- 4H-SiC, v_C-v_Si, energetically preferred configuration in each charge state: DFT-r2SCAN (remark: the spin is unsure; its two charges lie on unlike sites or axes; not checked against measurements) charge-state transition level (0/−1) referenced to the VBM 1.61 eV, dε(0/-1)/dP, referenced to the VBM 4 meV/GPa, pressure coefficient of E_C − ε(0/-1) -2 meV/GPa